First-principles data

Compound; Symmetry; System; Theory; Remark; Result
In2Ga2S3Se3; C2; (100) surface, 9.5 Å film; HSE06; -; VBM depth below vacuum 6.29 eV
hexagonal TaFeGe(10-10) slab; P-62m, No. 189; 10.7 Å film; PBEsol+DMFT; -; "highest long-lived on-site d-electron moment in the paramagnetic (PM) phase 2.042 Bohr magnetons; largest unscreened (instantaneous) d-shell local moment 2.424 Bohr magnetons"
tetragonal PbB2Se4(100) slab; I422, No. 97; 14.8 Å film; r2SCAN; -; surface energy σ 0.24 J/m^2
orthorhombic LuAu3(100) slab; Pmmn, No. 59; 9.8 Å film; BEEF-vdW; doubtful: it includes the strain energy of another functional's geometry; surface energy σ 0.90 J/m^2
tetragonal Ti2VSi2; P4/mbm, No. 127; -; r2SCAN; -; volume per atom 14.5 Å³ per atom
monoclinic Ti5GeSb2; C2/c, No. 15; -; SG4; -; mean density of states in a window of roughly ±0.4 eV centred on EF 0.899 states/eV per atom
tetragonal ordered Ta0.2Nb0.8(001) slab; I4/m, No. 87; 8.2 Å film; r2SCAN; -; "avg. NN distance rNN 2.742 Å; height difference between the highest and lowest nuclei in the film 6.222 Å; shortest interatomic distance 2.703 Å"
Rb2IrO2F4; C2/m; (110) surface, 5.2 Å film; r2SCAN; -; electron affinity 3.91 eV
Ca2Ta2O7; Fd-3m; -; WC; -; "theoretical widest band gap in the vicinity of the Fermi level 2.333 eV; theoretical gap between the highest occupied and lowest unoccupied levels 2.333 eV"
hexagonal Sc4GaC2Bi; P-6m2, No. 187; -; r2SCAN; -; mean density of states in a window of roughly ±0.4 eV centred on EF 0.326 states/eV per atom
orthorhombic Sr2Zn3O5; Immm, No. 71; -; MACE-MPA-0 (machine-learned potential); without LO-TO splitting; ω_max(Γ) 534 1/cm
monoclinic WMo3Se4Te4; Cm, No. 8; 2D form, 1 layer; r²SCAN+D3(BJ); -; directionally averaged hole effective mass (harmonic mean) 0.688 m₀
hexagonal Mn2Ge(10-10) slab; P6_3/mmc, No. 194; 14.2 Å film; LDA; -; electron work function 4.62 eV
orthorhombic CsHg2InSe4(100) slab; I222, No. 23; 13.7 Å film; HSE12; -; electron affinity 3.22 eV
Ta2Ru3Co3; P4mm; neutral Ru-on-Co antisite (next to 4 Co, 4 Ru and 4 Ta), 32-atom cell; r2SCAN; -; "average outward relaxation of the first-neighbor shell around the defect 0.035 Å; maximum host-atom displacement 0.046 Å"
cubic SrPd4Ag; F-43m, No. 216; cadmium on the silver site (Cd(Ag)), 25% Cd; HSE12s; -; mean density of states in a window of roughly ±0.4 eV centred on EF 0.482 states/eV per atom
tetragonal PtPd6Ag; P4/mmm, No. 123; nickel on the platinum site (Ni(Pt)), 1 in 4; PET-OMat-S (machine-learned potential); -; substitution energy E_sub 0.20 eV
ZrTa5Mo6; C2/m; neutral Mo vacancy (14-fold site), 24-atom cell, from the pure elements; HSE06; doubtful: it includes the strain energy of another functional's geometry; E_f 2.95 eV
Ag11AuSn4; Pm; close pair; r²SCAN+D3(BJ); doubtful; mean density of states in a window of roughly ±0.4 eV centred on EF 0.275 states/eV per atom
tetragonal Sr4Mg5La(110) slab; P4/mmm, No. 123; 8.6 Å film; r2SCAN; -; surface energy σ 0.58 J/m^2
orthorhombic Ba4GaO(100) slab; Pmn2_1, No. 31; 10.6 Å film; PBEsol; -; surface energy σ 0.30 J/m^2
orthorhombic TiMo3Te8; Pmm2, No. 25; neutral molybdenum-on-tellurium antisite (Mo(Te)) (site 4 of 4), 24-atom cell; rVV10; -; mean density of states in a window of roughly ±0.4 eV centred on EF 0.624 states/eV per atom
hexagonal InSn; P-6m2, No. 187; -; PBEsol; -; "a 3.238 Å; unit cell dimension c 5.717 Å; ρ 7.469 g cm⁻³; avg. NN distance rNN 3.238 Å; shortest interatomic distance 3.238 Å"
cubic TaCo2Al; Fm-3m, No. 225; manganese on the tantalum site (Mn(Ta)), 1 in 8; MACE-MPA-0 (machine-learned potential); -; substitution energy E_sub 0.03 eV
hexagonal Fr3As; P6_3/mmc, No. 194; -; r2SCAN; -; "a 6.498 Å; unit cell dimension c 11.56 Å"
tetragonal Co2PdNi(100) slab; I-4m2, No. 119; 5.4 Å film; BLYP; -; "mean density of states in a window of roughly ±0.2 eV centred on EF 1.470 states/eV per atom; DOS spin polarization near EF -81.34 %; largest atomic spin magnetic moment 1.946 Bohr magnetons"
Au3Cu2Ge; P4/mmm; (110) surface, 6.6 Å film; HSE06; doubtful: it includes the strain energy of another functional's geometry; surface energy σ 0.86 J/m^2
orthorhombic Ca6AgGa5(100) slab; Cmmm, No. 65; 7.7 Å film; HSE06; -; theoretical band gap 0.00 eV
monoclinic Cd5ZnS6; Pm, No. 6; neutral sulfur vacancy (V(S)) (site 4 of 6), 24-atom cell, from the pure elements; BEEF-vdW; doubtful: it includes the strain energy of another functional's geometry; E_f 2.50 eV
cubic MnRhNiGa(110) slab; F-43m, No. 216; 4.2 Å film; PBEsol; -; electron work function 4.66 eV
hexagonal HfZr2TiN4(11-20) slab; P-6m2, No. 187; 6.2 Å film; HSE06; doubtful: it includes the strain energy of another functional's geometry; surface energy σ 2.43 J/m^2
monoclinic Pd4AgSn(100) slab; C2/m, No. 12; 8.4 Å film; r2SCAN; -; surface energy σ 1.49 J/m^2